Computed values

DFT (r2SCAN) run on oxygen vacancy (V_O) close to the interface between amorphous La2O3 and amorphous HfO2, 2.3 Å into the amorphous La2O3 from interface 1, at a site bonded to 4 La (remark: one site in one model; the glass itself may hold the carrier; a lower electronic state wasn't relaxed; the same calculation in HSE06 missed its lab check) finished: (0/-1) charge transition level above the VBM of amorphous La2O3 = 3.37 eV
hybrid DFT (HSE06) run on oxygen vacancy (V_O) close to the interface between amorphous La2O3 and amorphous SiO2, 0.3 Å into the amorphous SiO2 from interface 1, at a site bonded to 2 La + 1 Si (remark: one site in one model; a metastable level; this method missed its lab check) finished: (+1/0) charge transition level above the VBM of amorphous La2O3 = 2.17 eV, EC − Et (+1/0, a-La2O3) = 2.55 eV, (+1/0) charge transition level above the VBM of amorphous SiO2 = 4.22 eV, EC − Et (+1/0, a-SiO2) = 3.25 eV